Computed values

[r2SCAN] Ni5Ru3Si12 (C222, orthorhombic) (remark: doubtful: the cell and its end members may not have kept one structure): energy of mixing from Ru2Si3 and Ni2Si3 in the P-4c2 structure = 73.42 meV/atom